{"formula": "CCsO₃", "sg": "#167", "xc": "DFT-PBEsol", "theoretical band gap [eV]": 0.00}
{"formula": "Cd₂I₇Tl₃", "sg": "#55", "case": "(010) face, 22.1 Å thin film", "xc": "DFT-HSE06", "theoretical band gap [eV]": 2.60}
{"formula": "In₃Sb₂", "sg": "#164", "case": "(101̄0) face, 4.2 Å thin film", "xc": "DFT-HSE06", "theoretical band gap [eV]": 0.00}
{"formula": "Hf₃N₆Sc₂Y", "sg": "#12", "xc": "TM", "theoretical band gap [eV]": 0.00}